DFT results

When a freestanding sheet of germanium monosulfide (GeS) (in-plane strain: +0.5%, biaxial) is calculated with HSE06@PBE, the VBM depth below vacuum is 4.90 eV.

When monoclinic BaPI (Cc, monoclinic) (-1.2% biaxial strain parallel to (100)) is calculated with HSE06@PBE, the calculated direct band gap is 0.812 eV.

We ran SevenNet-0 (machine-learned potential) on chalcopyrite zinc tin phosphide (uniaxial strain ∥ [001]: +3%, transverse dimensions constant) and found that its energy relative to the unstrained structure is 5.645 meV/atom and its σ<sub>uniaxial</sub> (tensile > 0) is 2.534 GPa.

We ran HSE06@PBE on orthorhombic GeSi<sub>2</sub>O<sub>6</sub> (C222, orthorhombic) ((001) in-plane biaxial strain of +1%, no out-of-plane cell relaxation) and found that its calculated electronic band gap is 6.62 eV.

We ran SevenNet-l3i5 (machine-learned potential) on rhombohedral YTaAg<sub>2</sub>Cu<sub>8</sub> (R3m, rhombohedral) and found that its lowest optical-branch frequency at the BZ center (negative for an imaginary mode) is 52.11 1/cm.

We ran DFT (PBEsol) on a freestanding sheet of tantalum(IV) sulfide (TaS<sub>2</sub>) (in-plane strain: +1%, biaxial) and found that its work function φ is 5.99 eV.

When orthorhombic La<sub>3</sub>Ru<sub>4</sub>Fe<sub>4</sub>B<sub>6</sub> (Fmm2, orthorhombic) (+4.5% shear deformation between [010] and [100]) is calculated with DFT (PBEsol), the mean NN distance is 2.221 Å, the shortest center-to-vertex distance in the Ru coordination polyhedron is 2.158 Å and the distance from ruthenium to the furthest atom in its first coordination sphere is 2.261 Å.

When orthorhombic ordered Zr<sub>0.5</sub>Hf<sub>0.5</sub>Cu (Pmma, orthorhombic) is calculated with DFT (PBE) (remark: doubtful: the k-mesh, or the interpolation on it, may be too coarse), the Fermi-level density of states is 0.958 states/eV per atom.

We ran DFT-LDA on orthorhombic Ca<sub>2</sub>YTaF<sub>12</sub> (C222, orthorhombic) and found that its formation energy from the elements is -4.07 eV/atom.

When ZnTlGaO4 (R3m) (+2.25% biaxial strain in the (10-10) plane, other dimensions held) is calculated with DFT (PBEsol), the energy relative to the unstrained structure is 12.13 meV/atom and the ⟨σ<sub>∥</sub>⟩ (tension positive) is 7.072 GPa.

When cubic Gd<sub>6</sub>Rh<sub>7</sub>Ga<sub>8</sub>Sn<sub>8</sub> (Fm-3m, cubic) is calculated with PBE+U, the formation energy from the elements is -0.59 eV/atom.

When monoclinic ordered Ge<sub>0.2</sub>Si<sub>0.8</sub> (Cm, monoclinic) ((100) in-plane biaxial strain of +1%, no out-of-plane cell relaxation) is calculated with PET-OMat-S (machine-learned potential), the energy relative to the unstrained structure is 2.624 meV/atom and the ⟨σ<sub>∥</sub>⟩ (tension positive) is 1.954 GPa.